Simulation summary

OFR2 run on CaO (Pm-3m) finished: formation energy = -2.58 eV per atom; vs lab value: CaO (Fm-3m): formation enthalpy = -635.09 kJ/mol
HSE06 run on Mn₂Sn (P4/nmm) (remark: doubtful) finished: formation energy = -0.03 eV per atom
SevenNet-0 (machine-learned potential) run on Sc₂Ti₃Ir (R-3m) (remark: doubtful: it relaxed to a cell whose proportions differ from the given one's by over 8%) finished: formation energy = -0.42 eV per atom
HSE06 run on V₄N (Cmmm) (remark: doubtful: it includes the strain energy of another functional's geometry) finished: formation energy = -0.66 eV per atom
LDA run on Mg₂GeSiN₄ (I-4) finished: formation energy = -1.18 eV per atom
LDA run on Mg2Sn2Se3Te (Cm) finished: formation energy = -0.74 eV per atom
r2SCAN+D3(BJ) run on RbKSn₂Sb₂ (P4mm) finished: formation energy = -0.28 eV per atom
PBEsol run on Ba3MgO (Pm-3m) finished: formation energy = -1.06 eV per atom
LDA run on Ba2SrCdS4 (Cmmm) finished: formation energy = -1.89 eV per atom
HSE06 run on Zn2ScGa3O8 (R-3m) finished: formation energy = -2.17 eV per atom
RPA@PBEsol run on Ru₂Al₂Ge (P-3m1) (remark: doubtful: it includes the strain energy of another functional's geometry) finished: formation energy = -0.36 eV per atom
OFR2 run on ordered TaSi₀.₅Ge₀.₅ (Cmmm) finished: formation energy = -0.13 eV per atom
r2SCAN+rVV10 run on Ni₂AlSi₂ (P-3m1) finished: formation energy = -0.43 eV per atom
SevenNet-0 (machine-learned potential) run on HfZr₂MoN₄ (Pmmm) finished: formation energy = -1.30 eV per atom
PBEsol run on V2Ru3In (P4/mmm) finished: formation energy = -0.23 eV per atom
SCAN run on InZnGaAl₂ (I4mm) (remark: doubtful: it includes the strain energy of another functional's geometry) finished: formation energy = 0.05 eV per atom
PET-OMat-S (machine-learned potential) run on Ta₂Au (I4/mcm) finished: formation energy = 0.12 eV per atom
r²SCAN run on PtNi2Co3 (P4/mmm) finished: formation energy = 0.00 eV per atom
PBEsol run on ordered Ge₀.₆₈₇₅Si₀.₃₁₂₅ (P3m1) finished: formation energy = 0.02 eV per atom
LDA run on ordered Cd₀.₂₅Hg₀.₇₅Se (I-42m) (remark: doubtful: it includes the strain energy of another functional's geometry) finished: formation energy = -0.25 eV per atom
PET-OMat-S (machine-learned potential) run on Hf₂Pt₃ (I4/mmm) finished: formation energy = -1.14 eV per atom
MACE-MPA-0 (machine-learned potential) run on AgSi (Immm) finished: formation energy = 0.24 eV per atom
r²SCAN run on Ga₅C₃N (P6₃mc) finished: formation energy = 0.21 eV per atom
SG4 run on La₂SbTe (R-3m) finished: formation energy = -1.46 eV per atom
LDA run on ScAlF₆ (Fm-3m) finished: formation energy = -3.99 eV per atom
r2SCAN+rVV10 run on AgSnGaF₆ (P3) finished: formation energy = -2.36 eV per atom
PET-OMat-S (machine-learned potential) run on HfZn₃ (Pm-3m) finished: formation energy = -0.19 eV per atom
HSE06 run on LuHfGe₄ (Pm) finished: formation energy = -0.56 eV per atom
r2SCAN+rVV10 run on FeCu₄S₄ (I-42m) finished: formation energy = -0.43 eV per atom
PBEsol run on TiAg₂ (P4/nmm) finished: formation energy = -0.05 eV per atom
PBEsol run on VCuPd2 (I-4m2) finished: formation energy = -0.17 eV per atom
rev-vdW-DF2 run on SiP (R-3m) finished: formation energy = -0.14 eV per atom; vs lab value: SiP (Cmc21): formation enthalpy = -62 kJ/mol (298 K, relative to white phosphorus)